Computed values

Q: What does r2SCAN meta-GGA give for Ag_i in MgPt5 [Cmmm]?
A: The M_tot(host cell + one Ag atom) − M_tot(host cell) is 0.00 μ_B.

Q: What does r2SCAN meta-GGA give for Ag_i in C2HfTa [R-3m]?
A: The M_tot(host cell + one Ag atom) − M_tot(host cell) is 0.00 μ_B.

Task: estimate the r2SCAN meta-GGA result for interstitial Ag in Ti2S [Pnnm].
Answer: M_tot(host cell + one Ag atom) − M_tot(host cell) 0.00 μ_B